crystal & symmetry & system & method & remark & result \\
\hline
BaSe3 & P21212 & P substituting for Se (site 2 of 3), 1 in 24 & LDA & doubtful: it includes the strain energy of another functional's geometry & energy of substitution 1.58 eV \\
HfSbS$_4$ & - & free-standing 2D crystal & r²SCAN & - & a-axis lattice constant 3.670 Å; cell length b 6.508 Å; distance between the outermost atomic planes 2.925 Å \\
BaNiSi$_2$ & P2$_1$/m & - & r²SCAN & - & electronic density of states near the Fermi level (within about 0.4 eV) 0.552 states/eV per atom \\
Zn$_6$Se$_5$Te & Cm & $\mathrm{As_{Se}}$ center (site 3 of 5), on 1 of 15 sublattice sites & HSE06 & - & computed width of the largest electronic gap close to E$_F$ 1.810 eV; computed ε(lowest unoccupied) − ε(highest occupied) 0.000 eV \\
Cr$_3$Al & Pm$\bar{3}$n & $\mathrm{Pb_{Al}}$ center, on 1 of 8 sublattice sites & HSE06 & doubtful: it includes the strain energy of another functional's geometry & energy of substitution 3.14 eV \\
CdBe$_2$Se$_2$S & Cc & - & HSE06 & - & ΔH$_f$ -0.87 eV atom⁻¹ \\
KSrBi & P63/mmc & (10-10) surface, 5.1 Å film & HSE06 & - & computed electronic band gap 0.00 eV \\
FeIr$_2$ & C2/m & (100) slab, film 18.6 angstroms in thickness & HSE06 & not the ground state; doubtful: it includes the strain energy of another functional's geometry & γ$_{surf}$ 2.72 J m-2 \\
Sc$_2$S$_3$ & Fddd & $\mathrm{Br_{S}}$ center (site 2 of 2), on 1 of 24 sublattice sites & TM & doubtful: it includes the strain energy of another functional's geometry & energy of substitution 0.26 eV \\
AgCu$_4$Zn$_5$ & P4/mmm & (110) slab, film 8.1 angstroms in thickness & PBEsol & - & electron work function 4.59 eV \\
Ti$_2$InN MAX phase & - & $\mathrm{Be_{In}}$ center, on 1 of 8 sublattice sites & PBEsol & - & a-axis lattice constant 3.040 Å; lattice parameter c 13.78 Å; ⟨d⟩ from the doped site to its 12 NNs 2.959 Å; ΔV$_{atom}$/V$_{atom}$ -1.634 % \\
PtCu4Ga & P-3m1 & (11-20) surface, 6.2 Å film & SG4 & - & electronic density of states near the Fermi level (within about 0.2 eV) 0.376 states/eV per atom \\
Hf$_4$AuGeN$_2$ & P$\bar{6}$m2 & (11$\bar{2}$0) slab, film 4.8 angstroms in thickness & LDA & - & electronic density of states near the Fermi level (within about 0.2 eV) 0.648 states/eV per atom \\
KLi$_2$Sb & - & slab model of the (010) surface, around 14 Å in thickness, indices relative to the ordered structure's axes & WC & - & ionization energy 3.04 eV \\
MgLa$_3$O & Pm$\bar{3}$m & neutral $\mathrm{v_{La}}$ center, cell size N$_{atoms}$ = 40 & HSE06 & - & electronic density of states near the Fermi level (within about 0.4 eV) 0.709 states/eV per atom \\
MgZn$_4$Se$_4$Te & Imm2 & (010) slab, film 8.2 angstroms in thickness & HSE12 & - & ionization energy 6.20 eV \\
Ba3Zn2Ge4 & - & (110) film, about 8 Å thick (on the ordered crystal's own axes) & PBEsol & - & electron work function 3.04 eV \\
NbTi$_5$C$_6$ & P2/m & - & r²SCAN & - & electronic density of states near the Fermi level (within about 0.4 eV) 0.198 states/eV per atom \\
L12 Pd$_3$Fe & - & - & PBEsol & - & volume per atom 14.0 A^3/atom \\
Mg$_3$Sc$_4$Cu & P4/mmm & - & r²SCAN & - & electronic density of states near the Fermi level (within about 0.2 eV) 0.913 states/eV per atom \\
TaRh$_2$ & Cmmm & - & PBEsol & - & volume per atom 14.7 A^3/atom \\
TaIrCoAl & R3m & $\mathrm{Cd_{Al}}$ center, on 1 of 8 sublattice sites & MACE-MPA-0 (machine-learned potential) & - & energy of substitution 1.59 eV \\
Y$_2$Pt$_4$Al$_3$Sn & C222 & $\mathrm{Co_{Pt}}$ center (site 1 of 3), on 1 of 12 sublattice sites & PBEsol & - & a-axis lattice constant 5.866 Å; cell length b 5.866 Å; lattice parameter c 10.74 Å; ⟨d⟩ from the doped site to its 4 NNs 2.393 Å; ΔV$_{atom}$/V$_{atom}$ -0.908 % \\
YZnFeO$_6$ & P312 & - & SevenNet-l3i5 (machine-learned potential) & - & v$_t$ (polycrystal) 2.740 km/s; Debye temperature from elastic constants 402.1 K \\
CaW$_2$B$_6$ & Immm & neutral $\mathrm{v_{B}}$ center (3-fold site), supercell size: 27 atoms, reference: pure elements & rMS-RPBEl & doubtful: it includes the strain energy of another functional's geometry & E$_f$ 2.69 eV \\
Rh$_3$CuAl$_2$ & P4/mmm & neutral $\mathrm{v_{Cu}}$ center, supercell size: 24 atoms, reference: pure elements & PET-MAD-S 1.6 (machine-learned potential) & - & E$_f$ 1.48 eV \\
Y$_2$IrGe & - & slab model of the (010) surface, around 8 Å in thickness, indices relative to the ordered structure's axes & r²SCAN & - & electronic density of states near the Fermi level (within about 0.2 eV) 0.671 states/eV per atom \\
VSnSe4 & P-1 & - & HSE06 & - & electronic density of states near the Fermi level (within about 0.4 eV) 0.438 states/eV per atom; spin polarization near the Fermi level 37.21 %; largest single-site spin moment (m$_{max}$) 1.813 Bohr magnetons \\
Mg$_2$C$_3$ & Pnnm & (001) slab, film 9.3 angstroms in thickness & r²SCAN & - & ionization energy 3.70 eV \\
PdSe & R3m & - & HSE06 & - & electronic density of states near the Fermi level (within about 0.4 eV) 0.353 states/eV per atom \\
Zr2Ta2MoC5 & C2/m & neutral C interstitial, 30-atom cell, from the pure elements & MS-B86bl & doubtful: it includes the strain energy of another functional's geometry & E$_f$ 3.35 eV \\
UReB$_3$ & P6$_3$/mmc & - & optB88-vdW & - & electronic density of states near the Fermi level (within about 0.4 eV) 0.802 states/eV per atom \\